r2SCAN+rVV10 run on Si(110), with one H on each top Si atom, band of the bend of SiH bonded to three Si (6 modes per cell) at the reacting site before the step Si-H* + SiMe3(NMe2) → Si-SiMe3* + HNMe2, 1.3 nm² cell finished: harmonic wavenumber of the lowest mode in the band = 615 1/cm, highest harmonic normal-mode frequency within the band = 636 1/cm